DFT results

With ωB97M-V//PBE0-D3(BJ), we obtain for the gas-phase reaction ZnH(SiH3) → Zn(SiH3) + H a bond dissociation enthalpy (BDE) at 298 K of 321.2 kJ/mol, a reaction free energy at 298 K and 1 bar of 286 kJ/mol, a reaction free energy at 500 K and 1 bar of 261 kJ/mol and a reaction free energy at 700 K and 1 bar of 236 kJ/mol.
Calculations on the gas-phase reaction AlMeCl2(SMe2) → AlMeCl2 + Me2S with ωB97M-V//PBE0-D3(BJ) (remark: this method missed its lab check) yield a bond dissociation enthalpy (BDE) at 298 K of 102.0 kJ/mol, a reaction free energy at 298 K and 1 bar of 55 kJ/mol, a reaction free energy at 500 K and 1 bar of 22 kJ/mol and a reaction free energy at 700 K and 1 bar of -10 kJ/mol.
With ωB97M(2)//PBE0-D3(BJ), we obtain for the gas-phase reaction P(NiPr2)3 → P(NiPr2)2 + NiPr2 (remark: not checked against measurements) a bond dissociation enthalpy (BDE) at 298 K of 248.3 kJ/mol.
With CCSD(T)//PBE0-D3(BJ), we obtain for the gas-phase reaction FeCp(SiH3)(CO)2 → Fe(SiH3)(CO)2 + Cp (remark: not checked against measurements; a ground state's spin is unsure; a large T1 diagnostic) a bond dissociation enthalpy (BDE) at 298 K of 477.3 kJ/mol.
Calculations on the gas-phase reaction YCp2(nPr) → YCp2 + nPr with ωB97M-V//PBE0-D3(BJ) (remark: not checked against measurements) yield a bond dissociation enthalpy (BDE) at 298 K of 291.1 kJ/mol, a reaction free energy at 298 K and 1 bar of 232 kJ/mol, a reaction free energy at 500 K and 1 bar of 190 kJ/mol and a reaction free energy at 700 K and 1 bar of 149 kJ/mol.
Calculations on the gas-phase reaction Ga(iPrCp) → Ga + iPrCp with CCSD(T)//PBE0-D3(BJ) (remark: not checked against measurements) yield a bond dissociation enthalpy (BDE) at 298 K of 348.8 kJ/mol.
Calculations on the gas-phase reaction GeMeF3 → GeF3 + Me with r2SCAN-D4//PBE0-D3(BJ) yield a bond dissociation enthalpy (BDE) at 298 K of 333.5 kJ/mol.
With ωB97M-V//PBE0-D3(BJ), we obtain for the gas-phase reaction Y(nacnac)3 → Y(nacnac)2 + nacnac (nacnac: N,N'-dimethyl-2,4-pentanediiminato) (remark: not checked against measurements; the functionals disagree widely) a bond dissociation enthalpy (BDE) at 298 K of 490.7 kJ/mol, a reaction free energy at 298 K and 1 bar of 421 kJ/mol, a reaction free energy at 500 K and 1 bar of 373 kJ/mol and a reaction free energy at 700 K and 1 bar of 327 kJ/mol.